DFT results

- In3SbS6 (#11): DFT-r2SCAN shortest nearest-neighbor distance 2.478 Å
- YZn2Sn2 (Cmcm), (001) surface, 4.3 Å film: DFT-PBEsol work function Φ 4.31 eV
- A15 Nb3Ge (Pm-3n), Ni substituting for Ge, 1 in 8: DFT-HSE06 substitution energy E_sub 1.77 eV
- Ge8Si5C3 (#8), V(Si)× (site 5 of 5), 48-atom cell: GFN1-xTB (tight binding) electronic DOS in a window of about ±0.4 eV centered on the Fermi energy 0.225 states/eV per atom
- Y5TeSe5 (#12), (010) slab, 8.6 Å film: DFT-PBEsol electronic DOS in a window of about ±0.2 eV centered on the Fermi energy 0.364 states/eV per atom
- K2MnI5 (#107): DFT-PBEsol (remark: doubtful) conduction-band effective mass 0.75 m0
- Ta2W3Mo2 (R-3m), (10-11) surface, 11.4 Å film: DFT (LDA) electronic DOS in a window of about ±0.2 eV centered on the Fermi energy 0.734 states/eV per atom
- cubic perovskite SrFeO3 (Pm-3m), Al substituting for Fe, 1 in 8: DFT (LDA) electronic DOS in a window of about ±0.4 eV centered on the Fermi energy 0.251 states/eV per atom, total spin moment m_s of the cell 24.17 μ_B, largest on-site spin moment 2.784 μ_B
- Ag2HgSiSe2Te2 (#5), Zn(Hg), 1 in 4: DFT-HSE06 theoretical largest eigenvalue gap in the neighborhood of the Fermi level 0.919 eV, theoretical HOMO-LUMO energy gap ΔE_HL 0.919 eV
- Nb5CrCN5 (Pm), Hf substituting for Nb (site 2 of 5), 1 in 10: DFT-r2SCAN (remark: not the ground state) a 4.390 Å, cell parameter along the b axis 4.404 Å, length of lattice vector c 7.011 Å, average of the 6 shortest interatomic distances from the doping site 2.224 Å, change in average atomic volume 0.842 %
- MgRuAs (P-62m), (10-10) surface, 17.3 Å film: DFT-PBEsol surface energy 1.49 J/m^2
- HfSnS3Se (#44), (110) slab, 15.6 Å film: DFT-HSE06 theoretical band-gap energy 1.43 eV